Simulation summary

According to DFT-r2SCAN, tetragonal ordered LiI0.5Br0.5 (P4/mmm, tetragonal) has a Voigt–Reuss–Hill shear modulus of 15.54 GPa, a VRH-averaged elastic modulus E of 38.29 GPa, a C11 of 45.85 GPa, a C12 of 10.30 GPa and a C13 of 14.73 GPa.
According to MACE-MPA-0 (machine-learned potential), orthorhombic IrO5W (Amm2, orthorhombic) has a Voigt–Reuss–Hill shear modulus of 54.46 GPa, a VRH-averaged elastic modulus E of 146.7 GPa, a Poisson's ratio (Voigt–Reuss–Hill average) of 0.347, a polycrystalline longitudinal elastic wave velocity vl of 5.416 km s⁻¹, a polycrystalline shear wave velocity of 2.624 km s⁻¹ and a Debye temperature derived from elastic moduli of 367.1 K.